Calculated properties

## CuZnAu$_{2}$Sc$_{2}$ (I4/mmm)
PET-MAD-S 1.6 (machine-learned potential) results
mean atomic volume: 17 Å³/atom

## NaCs$_{2}$P (P6$_{3}$/mmc)
DFT-r2SCAN results
hole conductivity effective mass (directional harmonic mean): 2.609 m0
frequency of the highest optical mode at Γ in the computed cell: 174.4 cm^-1